{"formula": "clean Ru(0001) surface", "case": "HfCl4 adsorbed on a full inhibitor layer of benzaldehyde (bound by benzaldehyde → C7H5O* + ½ H2; 2.5 per nm²), less one molecule per cell,, simulation cell cross-section 1.57 nm²", "xc": "r2SCAN+rVV10", "nearest-neighbour distance from the molecule's Cl to surface Ru [Å]": 2.53, "d_min(Hf_molecule–O_inhibitor) [Å]": 2.07, "h(Hf) of the precursor above the uppermost heavy atom of the unperturbed layer [Å]": 1.8, "total Bader charge of the adsorbed molecule [e]": -0.05}
{"formula": "freestanding (100)-oriented monoclinic HfO₂ (P21/c) thin film with a thickness of 6 cation layers", "case": "bare slab subjected to a biaxial strain of +1.5%", "xc": "one-shot HSE06 on r2SCAN+rVV10 orbitals and geometries", "remark": "not checked against measurements", "γ_surf (mean of both faces, relative to the equally strained crystal) [J/m^2]": 1.8, "energy relative to the unstrained bulk monoclinic (P21/c) phase [meV per cation]": 534.7, "total energy of the uncleaved crystal at matching strain relative to that of undeformed monoclinic bulk (space group P21/c) [meV per cation]": 18.2}
{"formula": "TaNBr₃_ad + H_ad → TaNBr₂_ad + HBr_ad on TaN(101̄1) (ε phase, N-terminated)", "xc": "r2SCAN+rVV10//rev-vdW-DF2", "remark": "this method puts whole depositions too far uphill", "ΔrE for separately adsorbed species [eV]": 2.18}
{"formula": "a parallel bilayer of InSe sliding from AbbA BccB to AbbA CaaC stacking", "case": "at +2% biaxial strain, sites lettered from the bottom, anions in capitals", "xc": "rev-vdW-DF2", "remark": "not checked against measurements; sensitive to the choice of valence shells", "energy per unit area required to separate the layers [meV/Å²]": 15.91, "activation energy for interlayer sliding [meV per unit cell]": 22.72, "interlayer sliding barrier per unit area [meV/Å²]": 1.549, "max. interlayer shear stress [MPa]": 330}